Simulation summary

ordered Bi₂Te₂.₅Se₀.₅ in R3m
functional: GFN1-xTB (tight binding)
remark: doubtful: the cell and its end members may not have kept one structure
energy of mixing from Bi2Te3 and Bi2Se3 in the R-3m structure: 1.432 meV/atom